Crystal	Symmetry	System	Theory	E_form [eV]
orthorhombic Ge₂SiN₄	Imma, #74	V(Ge)⁰ (4-fold site), 28-site supercell, all Δμ = 0 relative to the elemental phases	GGA-PBEsol	7.77